First-principles data

Formula & Space group & System & Functional & Formation energy [eV/atom] & experiment \\
\hline
monoclinic PbHg7Zn24S32 & Cm & - & HSEsol & -0.79 & - \\
tetragonal NbRh3Al2 & P4/mmm & - & r2SCAN & -0.96 & - \\
tetragonal Cu2MgSnSe4 & I-4 & - & r2SCAN & -0.62 & - \\
rhombohedral SrHfO3 & R-3 & - & HSE06 & -3.39 & SrHfO3 (Pnma): formation enthalpy = -426.26 kcal/mol, or -3.6969 eV/atom (298 K) \\
CrVSe3 & R-3 & - & r2SCAN+rVV10 & -0.88 & - \\
rhombohedral LuCuO2 & R-3m & - & r2SCAN & -2.57 & - \\
Cu2ZnSnSeS3 & P1 & - & r2SCAN & -0.55 & - \\
tetragonal Ni7SnP2 & I4/mmm & - & r2SCAN & -0.41 & - \\
monoclinic Sr2CuZn2 & C2/m & - & r2SCAN+rVV10 & -0.14 & - \\
tetragonal Ba3SnO5 & I4/mcm & - & r2SCAN & -2.53 & - \\
triclinic Ba7Sr8Ca(O2)16 & P1 & - & r2SCAN0 & -2.04 & - \\
rhombohedral Ba2PrTaO6 & R-3 & - & r2SCAN & -3.36 & - \\
O3-type Na3BiNi2O6 & - & - & r2SCAN+U & -1.51 & - \\
trigonal Bi4SiSe7 & P-3m1 & - & r2SCAN+rVV10 & -0.33 & - \\
tetragonal Cd4ZnS5 & I-4 & - & r2SCAN & -0.84 & - \\
Sr6ScCr(BO3)6 & R-3 & - & HSE06 & -2.94 & - \\
tetragonal BaMnPF & P4/nmm & - & r2SCAN+rVV10 & -2.27 & - \\
triclinic V40C17 & P-1 & spin-unpolarized & r2SCAN & -0.46 & - \\
orthorhombic Nb36MnSi23 & Pmm2 & - & r2SCAN & -0.68 & - \\
orthorhombic NbNi2Ir & Pmmn & - & r2SCAN & -0.41 & - \\
triclinic Cd3Bi4Sb2 & P-1 & - & r2SCAN+rVV10 & 0.07 & - \\
orthorhombic HfSeI & Pmmn & - & r2SCAN & -1.25 & - \\
Mg3ZnTe4 & P-43m & - & r2SCAN+rVV10 & -0.89 & - \\
Cs3Hg2MnCl9 & P-3m1 & - & r2SCAN+rVV10 & -1.67 & - \\
SrNi2Pt3 & P6/mmm & - & r2SCAN & -0.51 & - \\
triclinic CoTe7Se8O32 & P1 & - & r2SCAN & -0.87 & - \\
tetragonal MgAl2SiN4 & I-42m & - & r2SCAN & -1.47 & - \\
hexagonal Ta3AlB8 & P6/mmm & - & r2SCAN & -0.52 & - \\
orthorhombic MnSeO4 & Pnma & - & r2SCAN+U+rVV10 & -1.28 & - \\
tetragonal Rb24SrCd7I40 & I-4m2 & - & HSEsol & -1.35 & - \\
monoclinic Ti3Ni7 & C2/m & - & OFR2 & -0.44 & - \\
alpha-Sb2O3 & - & spin-unpolarized & r2SCAN & -1.41 & Sb4O6 (cubic, Fd-3m): formation enthalpy = -1440.6 kJ/mol, or -1.4931 eV/atom (298 K) \\